DFT results

We ran r2SCAN+D4 on Ce2O3 in P-3m1 and found that its local spin moment on Ce is 0.90 Bohr magnetons. In the lab, HgSe (F-43m) shows a bulk modulus of 48.3 GPa. When zinc blende HgSe is calculated with revPBE+D3, the compression modulus is 49 GPa. We ran AM05 on Rh2Si in Pnma and found that its magnetic moment is 0.00 Bohr magnetons per atom. We ran PBE0 on cubic perovskite TlMnCl3 in Pm-3m and found that its formation enthalpy is -1.42 eV per atom.